Fe on In's site with added H near the interface of amorphous Al2O3 on bixbyite In2O3(001), 3.7 Å into the bixbyite In2O3 from interface 1 by HSE06 (remark: one site in one model; this method missed its lab check) → isotropic Fe-57 hyperfine coupling constant of the atom with the largest spin density, charge state 0 -28.1 MHz